formula, symmetry, functional, result
Zr3Ga, "Pm-3m, cubic", DFT (r2SCAN), absorption of a small sphere in water (400 to 700 nm) 14 μm²/μm³; absorption of a small sphere in water (700 to 1350 nm) 4.0 μm²/μm³
Ca3Au2Sn, "P4/mmm, tetragonal", DFT (r2SCAN), unscreened plasma energy of free electrons 5.89 eV; least unscreened plasma energy over polarisations 4.34 eV; lowest plasmon 11.49 eV; plasmonic quality −ε1/ε2 at 633 nm 1.0; sunlight absorbed by an opaque piece 31 %; daylight through a 10 nm film 45 %